Calculated properties

LAK run on AlIn2P2As (Cm) finished: electron effective mass m* = 0.17 m_0
SCAN run on CsKNa2 (P4/mmm) (remark: doubtful: it includes the strain energy of another functional's geometry) finished: energy relative to the composition-weighted average of CsK3 and CsNa3 in their P4/mmm forms = -0.180 meV/atom
DFT-PBEsol run on Hf4NbC3N2 (Imm2), (010) facet, 9.0 Å thick finished: surface formation energy = 1.79 J/m2
DFT-r2SCAN run on tantalum tungsten silicide (TaW3Si8) (P4/mmm), Mo replacing W (Mo_W) (site 2 of 2), site fraction 1/6 finished: DOS within ~0.4 eV of E_F = 0.212 states/eV per atom
r2SCAN+D3(BJ) run on Si4C2SnGe (I-4) finished: Hill shear modulus = 92.32 GPa, polycrystalline Young's modulus (Hill) = 222.6 GPa, maximum phonon frequency at Γ (simulation cell) = 689.4 1/cm, energy relative to the composition-weighted average of Si2CGe and Si2CSn in their I-42d forms = 29.27 meV/atom, ν_VRH = 0.206, polycrystalline longitudinal elastic wave velocity v_l = 7.603 km/s
DFT-PBEsol run on ZrTiMoSi6 (P2), Hf substituting for Zr, 1 in 4 finished: DOS within ~0.4 eV of E_F = 0.298 states/eV per atom
PBE0@PBE run on gallium aluminum phosphide (Ga5AlP6) (P3m1) finished: calculated widest gap in the density of states around E_F = 2.798 eV, calculated gap between the highest occupied and lowest unoccupied levels = 2.798 eV
SevenNet-l3i5 (machine-learned potential) run on ordered Ge2.5Si0.5N4 (Pm), Sb replacing Ge (Sb_Ge) (site 1 of 5), site fraction 1/10 finished: ΔE_sub = 2.44 eV
r2SCAN+D3(BJ) run on HfTiSe2Te2 (P3m1), Nb replacing Ti (Nb_Ti), site fraction 1/4 finished: a-axis length = 3.744 Å, c-axis length = 12.92 Å, doped-site bond distance d_avg, averaged over the 6 nearest neighbours = 2.714 Å, relative change in volume per atom = -0.294 %
PET-OMat-S (machine-learned potential) run on intermetallic Ti2NbAl9 (C2/m), neutral Ti vacancy (V_Ti), 36-atom cell, chemical potentials of the pure elements finished: defect formation enthalpy ΔH_f = 2.33 eV
HSE06@PBE run on SnGe4SeTe4 (Cm) (remark: doubtful: the k-points may have missed a band edge, or a crossing of bands) finished: calculated widest gap in the density of states around E_F = 1.035 eV, calculated gap between the highest occupied and lowest unoccupied levels = 1.035 eV
DFT-PBEsol run on intermetallic Ag3W (Fm-3m) (remark: doubtful: the cell and its end members may not have kept one structure) finished: ΔE_mix vs. Im-3m W and Im-3m Ag = 800.3 meV/atom
DFT-PBE run on ordered Na0.5Li0.5S (P3m1), neutral S on the Li site (S_Li) (site 2 of 4), calculated in a cell of 48 atoms finished: mean outward relaxation of the nearest neighbours around the defect = 0.182 Å, maximum host-atom displacement = 0.291 Å
DFT-PBE run on barium zirconium lead oxide (Ba2ZrPbO6) (P4/mmm), Al replacing Zr (Al_Zr), site fraction 1/4 finished: calculated widest gap in the density of states around E_F = 1.117 eV, calculated gap between the highest occupied and lowest unoccupied levels = 0.000 eV
rigid-ion Morse (force field) run on ZrGeO4 (P21/c) finished: Hill shear modulus = 140.4 GPa, polycrystalline Young's modulus (Hill) = 362.6 GPa, maximum phonon frequency at Γ (simulation cell) = 885.5 1/cm, ν_VRH = 0.292, polycrystalline longitudinal elastic wave velocity v_l = 8.781 km/s, v_t (polycrystal) = 4.762 km/s
PBE+D3(BJ) run on W2Mo2S3Se5 (P3m1), neutral Se on the W site (Se_W) (next to 3 S and 3 Se), 36-atom cell, chemical potentials of the pure elements finished: defect formation enthalpy ΔH_f = 5.22 eV
DFT-PBE run on ordered W0.5Mo0.5Te2 (P-3m1), Bi replacing Mo (Bi_Mo), doped with 16.7% bismuth finished: calculated gap between the highest occupied and lowest unoccupied levels = 0.000 eV
DFT-PBEsol run on SnGe3Si8 (P1) finished: directionally averaged hole effective mass (harmonic mean) = 0.166 m_0, maximum phonon frequency at Γ (simulation cell) = 501.6 1/cm, energy relative to the composition-weighted average of GeSi2 and SnSi2 in their C2/m forms = 8.344 meV/atom
DFT-PBEsol run on molybdenum nitride (MoN) (P63/mmc), neutral N vacancy (V_N), calculated in a cell of 32 atoms finished: mean outward relaxation of the nearest neighbours around the defect = -0.002 Å, maximum host-atom displacement = 0.056 Å
DFT-PBE run on nickel aluminum arsenide (Ni4AlAs3) (P-6m2), Hg replacing Al (Hg_Al), site fraction 1/4 finished: DOS within ~0.4 eV of E_F = 0.545 states/eV per atom
DFT-PBE run on Ca4P2O (I4/mmm), Cl replacing O (Cl_O), site fraction 1/5 finished: ΔE_sub = 5.00 eV
HSE06@PBE run on TlSe-type TlInSe2 finished: calculated widest gap in the density of states around E_F = 0.904 eV, calculated gap between the highest occupied and lowest unoccupied levels = 0.904 eV [observed: band gap = 1.1 eV]
DFT-PBEsol run on Sr3Zn4Sb4 (C2/m), neutral Sb-on-Zn antisite, 33-atom cell finished: mean outward relaxation of the nearest neighbours around the defect = 0.168 Å, maximum host-atom displacement = 0.980 Å
WC run on titanium ruthenium oxide (TiRuO4) (Cmmm) finished: DOS within ~0.4 eV of E_F = 0.554 states/eV per atom, spin polarisation of the electronic states near the Fermi level = -33.45 %, largest on-site spin moment = 0.725 Bohr magnetons